Simulation summary

bare Ru(0001), reaction HfCl4 → HfCl3* + Cl* at a full inhibitor layer of hexanethiol (bound by HexSH → C6H13S* + ½ H2; 5.7 per nm²), less one molecule per cell,, 1.57 nm² cell, gas at 10 Pa | transition-state theory on optB88-vdW//r2SCAN+rVV10 (remark: not checked against measurements; from a constrained structure, not a true saddle; the inhibitors move aside, over an unknown barrier; the top may be a constrained point on the way into the layer; with estimated vibrations) | log10(r_net / s⁻¹) per site at 150 °C, competing reactions neglected -7.6 | log10(r_net / s⁻¹) per site at 250 °C, competing reactions neglected -6.4 | log10(r_net / s⁻¹) per site at 350 °C, competing reactions neglected -6.8
NH2/NH-terminated amorphous Si3N4 (4.3 NH2/nm², 4.3 NH/nm²), reaction [C5H7O2]* + Ti(NMe2)4 → NMe2* + [C5H7O2]Ti(NMe2)3 (Ti(NMe2)4 = tetrakis(dimethylamido)titanium) at a full inhibitor layer of acetylacetone (enol) (bound by Hacac + NH2* → C5H7O2* + NH3; 3.4 per nm²), cell footprint 1.16 nm², gas pressure set to 10 Pa | transition-state theory on HSE06-D3(BJ)//r2SCAN+rVV10 (remark: not checked against measurements; from a constrained structure, not a true saddle; its edge-sharing tetrahedra may be unusually reactive; one patch of a glass that a learned potential made; the final products' energy is unknown; the slab has a lower form; with estimated vibrations) | log10(r_net / s⁻¹) per site at 150 °C, competing reactions neglected -64.8 | log10(r_net / s⁻¹) per site at 250 °C, competing reactions neglected -53.2 | log10(r_net / s⁻¹) per site at 350 °C, competing reactions neglected -45.3